Relaxed structures from a DFT study of randomly placed Sb atoms on Si sites in TiSi2 (Fddd); 11.9 per 100 lattice sites, or 18% of the Si sites

They can include metastable forms, forms that only their symmetry keeps from distorting, and reference structures, such as a clean host or a free molecule. Many lattices were held, and may come from another functional. Learned potentials proposed many of the starting structures, and made any amorphous part.

A periodic cell (25 Sb, 115 Si and 70 Ti atoms), relaxed in PBEsol with the lattice free:
210
Lattice="-4.8856 -12.6444 4.3641 4.8984 4.2023 13.0702 -12.2363 8.4316 4.3445" pbc="T T T"
Si -3.719 0.664 2.126
Si -1.207 -3.422 2.163
Ti -3.691 -2.075 2.189
Si -1.381 -0.684 2.263
Ti -0.007 0.002 4.238
Si -2.535 1.368 4.208
Si -2.592 -7.011 4.255
Ti -4.864 0.014 4.327
Si -9.79 2.76 4.35
Si -4.819 2.762 4.294
Ti -7.317 4.235 4.287
Si -4.882 -11.175 4.371
Ti -4.904 -8.439 4.37
Ti -7.355 -4.257 4.375
Ti -2.393 -4.183 4.425
Si -4.84 -2.883 4.39
Sb -7.329 -1.361 4.391
Si -2.502 -1.373 4.378
Si -7.21 1.499 4.445
Sb -9.698 5.584 4.396
Si -5.103 -5.722 4.518
Ti -6.088 -10.553 6.522
Sb -8.519 -9.126 6.456
Si -11.042 -7.605 6.502
Si -6.054 -7.639 6.527
Ti -8.564 -6.281 6.516
Ti -3.695 -6.305 6.534
Si -10.959 -4.96 6.486
Si -6.134 -4.862 6.544
Si -3.714 -3.516 6.511
Ti -10.984 -2.126 6.545
Ti -1.283 -2.128 6.524
Si -3.748 -0.835 6.53
Si -6.086 0.607 6.518
Si -10.986 0.789 6.502
Sb -1.29 0.785 6.491
Ti -8.6 2.082 6.498
Ti -3.662 2.108 6.501
Ti 1.247 2.134 6.529
Sb -6.029 3.529 6.46
Ti -6.165 6.34 6.48
Si -3.769 -9.213 6.587
Si -1.361 -4.907 6.614
Si -8.534 -3.507 6.564
Ti -6.08 -2.147 6.584
Sb -13.469 -0.754 6.554
Ti -13.391 2.113 6.581
Si -11.026 3.455 6.553
Si -1.286 3.54 6.564
Si -3.548 4.914 6.554
Si -8.519 4.995 6.632
Ti -11.023 6.339 6.605
Si -8.684 -0.688 6.651
Si -4.924 -7.07 8.633
Si -7.197 -5.695 8.565
Ti -9.831 -4.18 8.633
Si -2.581 -2.834 8.595
Si -4.878 1.286 8.605
Si -9.972 1.4 8.602
Si -12.362 5.64 8.606
Si -9.645 7.052 8.569
Si -4.919 -9.782 8.726
Ti -2.446 -8.495 8.724
Ti -7.297 -8.421 8.734
Si -9.768 -7.055 8.679
Si -12.126 -5.499 8.651
Ti -14.657 -4.161 8.701
Ti -4.89 -4.236 8.692
Si -12.229 -2.844 8.711
Si -7.35 -2.834 8.675
Si -9.804 -1.417 8.728
Si -4.901 -1.375 8.707
Ti -7.268 -0.087 8.657
Ti -2.454 -0.084 8.701
Ti -12.146 -0.014 8.704
Si -12.268 2.895 8.732
Si -2.456 2.872 8.728
Si 2.362 2.939 8.743
Ti -9.77 4.21 8.672
Si -2.358 5.513 8.745
Si -7.387 5.636 8.727
Si -2.499 -5.576 8.752
Si -14.804 -1.423 8.818
Si -0.068 -1.381 8.767
Si 0.045 1.407 8.795
Sb -7.383 2.791 8.788
Ti -4.825 4.198 8.758
Ti -0.043 4.175 8.772
Si -13.397 -4.909 10.829
Sb -8.496 -4.933 10.754
Si -6.104 -3.434 10.784
Ti -3.67 -2.082 10.838
Sb -13.498 0.721 10.834
Sb -8.583 0.691 10.843
Sb -10.957 7.731 10.811
Si -8.581 9.237 10.76
Sb -3.648 -7.676 10.937
Ti -6.104 -6.321 10.87
Ti -1.22 -6.313 10.914
Si -3.781 -4.912 10.923
Si -15.889 -3.465 10.865
Sb -1.279 -3.468 10.882
Si -11.065 -3.442 10.859
Ti -13.45 -2.14 10.875
Ti -8.543 -2.123 10.872
Ti 1.194 -2.13 10.86
Si -11.02 -0.877 10.907
Si -6.106 -0.865 10.893
Si -1.128 -0.652 10.877
Sb -3.64 0.773 10.904
Si 1.166 0.832 10.897
Ti -11.008 2.084 10.896
Ti -1.2 2.164 10.909
Si 1.214 3.518 10.909
Si -3.642 3.579 10.905
Sb -11.054 4.871 10.87
Si -6.11 4.942 10.893
Si -1.191 4.973 10.915
Ti -8.526 6.319 10.882
Ti -3.603 6.302 10.938
Si -6.218 7.802 10.945
Ti -6.061 2.128 10.961
Si -8.589 3.56 11.025
Si -7.162 6.835 12.941
Ti -12.244 -4.191 13.046
Si -14.704 -2.831 13.004
Si -9.769 -2.774 13.034
Si 0.036 2.875 13.039
Ti -2.394 4.195 13.025
Si -4.898 5.562 12.97
Si -0.008 5.588 13.047
Ti -4.852 8.381 13.044
Ti -9.85 8.498 13.044
Sb -7.329 9.825 13.046
Si -4.919 -5.704 13.109
Si 0.028 -5.596 13.091
Ti -2.445 -4.294 13.135
Ti -7.307 -4.219 13.082
Sb -4.85 -2.875 13.104
Si -12.252 -1.372 13.059
Si -7.377 -1.333 13.071
Si -2.36 -1.273 13.066
Ti -9.786 -0.056 13.078
Ti -4.879 -0.031 13.08
Ti -0.036 0.044 13.064
Si -12.253 1.418 13.074
Si -7.342 1.439 13.075
Si 2.332 1.441 13.06
Si -9.794 2.828 13.098
Si -4.857 2.878 13.085
Ti -12.237 4.145 13.08
Ti -7.309 4.184 13.082
Ti 2.411 4.241 13.073
Si -9.688 5.569 13.15
Si -2.407 7.074 13.063
Si -2.327 -7.014 13.208
Sb -9.816 -5.615 13.153
Si -0.038 -2.924 13.159
Si -2.339 1.426 13.164
Si -1.079 3.463 15.14
Sb -8.479 7.705 15.117
Si -6.121 -4.988 15.249
Si -1.191 -4.985 15.24
Si 1.112 -3.609 15.241
Si -8.533 -3.5 15.246
Ti -10.965 -2.125 15.176
Si -8.543 -0.899 15.236
Si -3.583 -0.832 15.244
Ti -3.675 2.064 15.233
Si -10.947 3.527 15.225
Si -6.142 3.513 15.245
Ti -6.089 6.303 15.224
Ti -1.205 6.324 15.245
Si -3.612 7.757 15.209
Si -5.971 9.109 15.23
Ti -8.662 10.582 15.231
Si -1.208 -7.693 15.311
Ti -3.665 -6.322 15.264
Ti -6.148 -2.152 15.297
Ti -1.263 -2.161 15.282
Si -13.457 -0.843 15.252
Sb -10.991 0.719 15.313
Sb -6.104 0.694 15.286
Si -1.299 0.807 15.291
Ti -8.56 2.121 15.268
Si -8.517 4.826 15.266
Sb -3.633 4.96 15.263
Si -3.552 -3.572 15.363
Sb 1.091 -0.702 15.419
Si -2.316 -5.671 17.312
Ti -4.938 -4.201 17.366
Si -7.34 -2.892 17.413
Si -9.69 -1.365 17.387
Si -4.87 -1.411 17.406
Si -7.238 2.788 17.363
Ti -9.818 4.17 17.387
Si -7.259 5.489 17.414
Sb -9.794 6.991 17.447
Ti -7.293 8.398 17.444
Sb -7.388 11.327 17.424
Si -2.463 -2.872 17.459
Ti -7.366 -0.058 17.479
Ti -12.288 0.005 17.504
Ti -4.933 4.162 17.475
Si -4.846 1.284 17.551
Si -9.654 1.374 17.558
Ti -8.517 -2.095 19.548
Si -10.879 -0.674 19.505
Ti -11.031 2.068 19.617
Si -8.484 0.61 19.654

A periodic cell (25 Sb, 115 Si and 70 Ti atoms), relaxed in PBEsol with the lattice free:
210
Lattice="-12.2311 -4.2118 -0.0149 2.4617 -12.6494 8.7058 -2.4378 8.4453 13.0699" pbc="T T T"
Sb -6.307 -3.566 2.037
Ti -3.605 -2.105 2.132
Si -1.186 -0.675 2.094
Ti -10.944 -6.4 2.174
Si -8.543 -5.315 2.193
Sb -1.165 -3.492 2.206
Sb -10.81 -3.611 2.257
Ti -8.512 -2.002 2.262
Si -6.256 -0.54 2.337
Si 0.15 -5.62 4.228
Ti -2.523 -4.276 4.349
Sb -4.999 -2.823 4.34
Ti -9.778 -8.44 4.361
Ti -4.976 -8.443 4.418
Si -7.356 -7.105 4.381
Si -4.954 -5.686 4.389
Si -9.764 -5.591 4.399
Ti -7.402 -4.297 4.413
Ti -12.208 -4.215 4.405
Si -12.208 -1.497 4.373
Sb -2.39 -1.294 4.417
Ti -4.909 0.083 4.404
Si -2.489 1.468 4.375
Si -2.355 -6.948 4.467
Si 0.223 -2.817 4.511
Si -9.621 -2.731 4.491
Si -7.421 -1.196 4.464
Sb -8.571 -11.943 6.379
Ti -10.968 -10.54 6.483
Ti -6.065 -10.439 6.525
Si 1.138 -9.247 6.485
Si -8.541 -9.036 6.54
Si -1.213 -7.824 6.523
Sb -1.125 -4.984 6.531
Si -10.976 -4.944 6.546
Si -8.628 -3.555 6.509
Si -6.205 0.76 6.514
Ti -3.71 2.124 6.535
Ti -1.177 -10.55 6.563
Si -3.744 -9.082 6.621
Si -10.863 -7.627 6.615
Si -6.137 -7.645 6.556
Ti -8.545 -6.297 6.555
Ti -3.7 -6.338 6.553
Si -6.182 -5.043 6.583
Ti -10.963 -2.116 6.554
Ti -1.12 -2.092 6.637
Ti -6.136 -1.972 6.573
Si -8.594 -0.703 6.616
Si -1.172 0.663 6.566
Si -10.896 0.821 6.634
Sb -1.165 3.475 6.586
Sb -3.659 -3.417 6.727
Si -3.819 -0.518 6.672
Sb -7.068 -14.14 8.506
Sb -9.853 -15.509 8.608
Ti -9.869 -12.617 8.618
Si -0.098 -7.009 8.589
Si -5.097 1.484 8.57
Ti -0.001 -12.646 8.723
Ti -4.863 -12.498 8.741
Si -9.829 -9.668 8.661
Si -0.086 -9.679 8.732
Ti -7.336 -8.357 8.73
Ti -2.454 -8.378 8.711
Si -4.938 -7.026 8.712
Si -7.364 -5.667 8.743
Si -12.139 -5.542 8.717
Ti -9.794 -4.219 8.72
Si -12.182 -2.864 8.717
Sb -7.342 -2.851 8.746
Si -9.835 -1.312 8.744
Ti -7.332 0.03 8.723
Ti -2.353 -0.037 8.674
Si -9.731 1.392 8.741
Si -7.382 2.874 8.716
Ti -4.933 4.177 8.736
Sb -2.607 -14.031 8.783
Sb -7.279 -11.121 8.797
Si -2.418 -11.142 8.758
Si -4.821 -9.667 8.751
Si -9.733 -7.009 8.753
Si -2.584 -5.621 8.801
Ti -4.94 -4.273 8.832
Ti 0.047 -4.154 8.776
Si -4.868 -1.318 8.775
Ti -12.133 0.021 8.795
Si -2.568 2.693 8.812
Si -2.245 -2.73 8.898
Si -10.843 -8.923 10.804
Si -3.747 -7.702 10.818
Ti -1.3 -6.3 10.824
Sb -3.755 0.7 10.769
Si -8.588 3.402 10.837
Si -6.174 4.843 10.825
Sb -8.505 -13.275 10.916
Si -1.225 -11.848 10.902
Ti -3.674 -10.483 10.91
Ti 1.161 -10.506 10.932
Si -1.337 -9.189 10.909
Si -6.115 -9.066 10.908
Si -8.509 -7.593 10.903
Sb 1.173 -7.556 10.871
Ti -10.974 -6.267 10.881
Ti -6.118 -6.282 10.879
Si -8.561 -4.929 10.894
Si -3.672 -4.92 10.929
Si -10.981 -3.463 10.873
Ti -8.599 -2.083 10.933
Ti -3.668 -2.144 10.899
Si -10.944 -0.755 10.896
Si -6.23 -0.8 10.925
Si -1.109 -0.762 10.864
Si -8.59 0.698 10.861
Ti -11 2.087 10.867
Ti -6.16 2.118 10.864
Ti -1.149 2.14 10.857
Si -3.7 3.593 10.925
Ti -3.688 6.352 10.921
Ti -8.574 -10.378 10.965
Si -6.031 -3.529 11.016
Si -1.167 -3.487 10.952
Si -13.266 0.657 11.023
Si -5.964 -11.783 11.06
Si -9.812 5.182 12.731
Si -2.68 -6.969 12.876
Si -7.432 1.342 12.947
Ti -0.016 -8.493 13.022
Si -7.305 -7.021 13.044
Si -12.159 -6.924 13.044
Si -9.744 -5.576 13.023
Si -4.936 -5.554 13.039
Ti -12.173 -4.228 13.033
Ti -7.337 -4.215 13.049
Si -9.804 -2.858 13.01
Si -2.368 -1.506 12.986
Si -12.089 -1.358 13.018
Ti -4.899 -0.096 13.041
Si -9.773 2.705 13.028
Ti -12.145 4.083 12.973
Ti -7.315 4.129 12.986
Ti -2.391 4.196 13.035
Si -4.92 5.518 12.964
Si -2.363 6.924 13.029
Si -4.853 -11.157 13.128
Si -2.491 -9.764 13.082
Si -7.273 -9.712 13.083
Ti -9.724 -8.385 13.055
Ti -4.892 -8.393 13.053
Sb 0.015 -5.537 13.053
Ti -2.463 -4.207 13.06
Si -4.854 -2.843 13.056
Si -7.379 -1.416 13.069
Ti -9.757 -0.05 13.058
Si -12.142 1.326 13.101
Sb -2.355 1.384 13.146
Si -4.955 2.872 13.058
Ti -7.274 -12.582 13.166
Si -9.56 -11.199 13.213
Sb -1.378 -7.659 15.125
Si -8.684 -3.566 15.067
Ti -6.092 -2.153 15.123
Si -3.474 -0.764 15.1
Si -3.785 -9.206 15.25
Si -8.51 -9.121 15.206
Si -10.977 -7.672 15.199
Si -6.119 -7.668 15.198
Ti -8.551 -6.318 15.173
Ti -3.721 -6.266 15.186
Si -10.981 -5.015 15.17
Si -6.113 -4.965 15.166
Si -3.684 -3.465 15.191
Ti -10.972 -2.144 15.207
Ti -1.193 -2.095 15.191
Si -13.281 -0.763 15.172
Si -8.631 -0.831 15.246
Sb -6.128 0.716 15.242
Ti -8.586 2.044 15.237
Si -6.147 3.464 15.236
Ti -10.896 -10.464 15.252
Ti -6.109 -10.5 15.257
Si -1.299 -4.745 15.294
Si -10.958 0.632 15.255
Si -1.032 0.59 15.311
Ti -3.689 2.112 15.308
Si -9.766 -7.051 17.299
Si -4.874 -7.121 17.336
Si -7.255 -5.759 17.277
Si -12.234 -5.589 17.329
Si -2.425 -5.609 17.296
Ti -9.759 -4.312 17.288
Ti -4.904 -4.237 17.308
Sb -7.41 -2.903 17.33
Si -2.379 -2.878 17.339
Si -12.285 -2.738 17.293
Si -9.631 -9.728 17.39
Ti -7.285 -8.452 17.362
Ti 0.052 -4.188 17.386
Si -9.86 -1.279 17.416
Sb -4.821 -1.325 17.387
Ti -2.406 0.037 17.381
Sb 0.118 -7.05 17.521
Si -8.629 -7.759 19.393
Ti -10.992 -6.365 19.42
Si -8.269 -4.91 19.371
Si -1.228 -3.457 19.44
Si -10.962 -9.213 19.544
Ti -6.129 -6.412 19.471
Sb -3.652 -4.948 19.506
Si -6.077 -3.287 19.678

A periodic cell (25 Sb, 115 Si and 70 Ti atoms), relaxed in PBEsol with the lattice free:
210
Lattice="-12.2373 0.0027 -4.3507 -2.4464 -12.6473 8.7064 -2.4514 8.4317 13.0582" pbc="T T T"
Si -10.974 0.791 -2.171
Ti -10.991 -2.091 -2.134
Si -8.656 -0.709 -2.056
Ti -2.48 -0.009 -0.051
Ti -9.746 -4.188 0
Si -12.24 -2.763 0.021
Si -7.341 -2.838 0.02
Si -9.795 -1.41 0.048
Si -4.9 -1.4 0.041
Ti -7.322 -0.032 0.008
Si -9.729 1.27 -0.035
Ti -12.196 -0.025 0.053
Si -13.469 -7.816 2.135
Si -6.164 -3.52 2.135
Si -8.706 0.515 2.069
Si -3.802 0.616 2.111
Si -13.551 0.665 2.109
Ti -6.105 2.015 2.064
Ti -10.957 -6.349 2.174
Sb -13.448 -4.967 2.222
Si -8.558 -4.951 2.15
Si -10.934 -3.44 2.183
Ti -8.572 -2.155 2.173
Ti -3.708 -2.161 2.194
Ti -13.447 -2.088 2.208
Si -11.041 -0.818 2.2
Si -6.143 -0.827 2.173
Sb -1.244 -0.771 2.191
Ti -10.985 2.029 2.179
Si -13.503 3.322 2.191
Ti -9.848 -8.398 4.237
Si -5.039 -2.837 4.229
Si -12.206 -9.806 4.274
Si -12.237 -7.1 4.29
Sb -7.324 -7.052 4.335
Si -9.828 -5.527 4.299
Si -4.836 -5.522 4.33
Ti -7.349 -4.217 4.324
Ti -2.474 -4.209 4.278
Si -9.806 -2.851 4.332
Si -7.388 -1.529 4.331
Si -2.47 1.193 4.298
Ti -12.21 -4.207 4.405
Si -12.227 -1.518 4.383
Ti -9.804 -0.097 4.373
Ti -4.893 -0.075 4.361
Sb -12.205 1.247 4.433
Sb -7.408 1.234 4.353
Sb -4.913 2.866 4.39
Ti -12.247 4.186 4.442
Si -2.569 -1.447 4.459
Si -9.849 2.777 4.471
Si -13.324 -9.13 6.349
Si -11.042 -7.593 6.43
Ti -13.455 -6.361 6.441
Si -10.903 -4.891 6.42
Si -8.635 -3.498 6.404
Ti -11.045 -10.556 6.502
Ti -6.093 -10.572 6.497
Sb -8.565 -9.156 6.455
Si -3.618 -9.171 6.469
Ti -3.693 -6.372 6.521
Ti -8.612 -6.263 6.543
Si -6.196 -5.046 6.523
Sb -3.761 -3.442 6.535
Ti -10.989 -2.111 6.537
Ti -6.129 -2.059 6.463
Ti -3.676 2.012 6.547
Si -10.896 3.543 6.531
Si -8.546 -12.034 6.555
Si -5.933 -7.746 6.638
Si -13.359 -3.408 6.581
Si -13.475 -0.759 6.574
Si -8.559 -0.801 6.551
Si -3.695 -0.652 6.56
Si -6.065 0.683 6.633
Ti -13.52 2.062 6.623
Ti -8.579 2.109 6.632
Ti -11.118 6.278 6.62
Si -10.843 0.63 6.698
Si -6.255 3.361 6.723
Si -13.385 4.892 6.703
Si -8.387 4.887 6.738
Si -4.721 -9.937 8.515
Si -7.323 -11.338 8.635
Si -9.77 -9.929 8.647
Sb -14.65 -9.814 8.62
Ti -12.174 -8.461 8.567
Ti -2.432 -8.463 8.645
Si -14.888 -6.892 8.551
Sb -12.209 -5.56 8.641
Si -2.387 -11.309 8.675
Ti -7.372 -8.392 8.663
Si -9.753 -7.14 8.669
Si -4.879 -7.048 8.723
Si -7.364 -5.673 8.692
Si -2.489 -5.735 8.707
Ti -4.972 -4.259 8.73
Ti -9.789 -4.196 8.665
Sb -7.363 -2.838 8.687
Si -12.205 -2.706 8.728
Si -14.708 -1.347 8.72
Si -9.855 -1.291 8.719
Si -4.849 -1.333 8.711
Ti -2.485 -0.079 8.736
Ti -12.256 -0.028 8.724
Ti -7.357 0.015 8.727
Si -14.788 1.329 8.723
Sb -12.193 2.776 8.728
Si -14.638 6.949 8.691
Sb -9.743 7.071 8.728
Ti -14.674 -4.129 8.776
Si -2.355 -2.809 8.831
Si -9.673 1.341 8.817
Si -5.006 1.288 8.769
Si -7.394 2.831 8.831
Sb -2.59 2.765 8.824
Ti -14.722 4.205 8.752
Ti -9.757 4.201 8.761
Ti -4.983 4.192 8.815
Si -12.28 5.643 8.796
Si -7.23 5.576 8.816
Sb -2.478 5.683 8.834
Sb -6.025 -9.171 10.724
Ti -3.668 -10.583 10.768
Si -3.567 -7.769 10.794
Sb -13.569 -7.638 10.783
Si -8.57 -7.518 10.822
Si -8.544 -4.896 10.844
Sb -10.949 -9.223 10.881
Ti -6.142 -6.276 10.861
Ti -10.921 -6.247 10.882
Sb -3.672 -4.895 10.924
Si -13.377 -4.675 10.866
Si -10.943 -3.377 10.857
Ti -3.672 -2.054 10.898
Ti -13.459 -2.042 10.865
Ti -8.594 -2.034 10.916
Si -11.026 -0.705 10.877
Si -6.085 -0.672 10.855
Si -13.479 0.7 10.857
Si -8.515 0.75 10.926
Si -3.699 0.716 10.914
Ti -10.954 2.102 10.949
Ti -6.127 2.117 10.925
Si -8.575 3.487 10.946
Si -13.366 3.706 10.853
Si -10.958 4.98 10.932
Si -6.167 7.671 10.91
Si -6.118 -3.39 10.979
Si -6.151 4.966 10.97
Ti -8.541 6.291 10.966
Ti -3.775 6.372 10.996
Si -3.856 3.543 11.085
Si -7.508 -6.846 12.937
Si -14.838 -2.607 12.923
Si -7.201 -1.402 12.933
Sb -14.587 2.791 12.929
Ti -4.828 -8.389 13.016
Si -9.683 -5.401 13.007
Ti -12.127 -4.133 13.008
Si -12.229 -1.341 13.028
Ti -14.697 0.001 13.019
Ti -9.828 0.04 12.983
Si -12.181 1.314 13.002
Si -5.079 -5.547 13.14
Sb -14.676 -5.41 13.066
Ti -7.346 -4.144 13.063
Si -9.77 -2.787 13.058
Si -4.872 -2.788 13.081
Ti -4.914 0.006 13.063
Si -7.34 1.4 13.052
Si -4.976 2.795 13.115
Si -9.784 2.853 13.071
Ti -7.36 4.21 13.084
Si -4.943 5.56 13.103
Ti -9.728 -8.374 13.151
Sb -12.079 -7.014 13.21
Ti -3.717 -6.237 15.149
Si -10.819 -4.86 15.141
Si -11.125 0.751 15.107
Sb -6.241 -7.678 15.159
Si -8.535 -3.512 15.248
Sb -13.472 -3.422 15.233
Si -3.732 -3.433 15.202
Ti -15.95 -2.1 15.197
Ti -11.016 -2.074 15.23
Ti -6.101 -2.087 15.22
Sb -8.516 -0.689 15.151
Si -3.696 -0.71 15.221
Si -13.479 -0.627 15.162
Si -6.072 0.826 15.229
Ti -3.732 2.071 15.186
Ti -8.525 2.178 15.179
Si -6.146 3.487 15.224
Si -3.713 4.838 15.22
Ti -8.601 -6.275 15.255
Si -6.173 -4.804 15.279
Si -16.098 -4.888 15.364
Ti -9.753 -4.202 17.417
Ti -4.923 -4.111 17.42
Si -7.298 -2.847 17.409
Si -9.691 -1.565 17.36
Si -4.927 -1.324 17.38
Ti -7.293 0.006 17.442
Si -4.955 1.314 17.391
Si -7.432 -5.467 17.464
Ti -14.727 -4.233 17.475
Si -12.139 -2.719 17.489
Si -6.151 -3.452 19.595
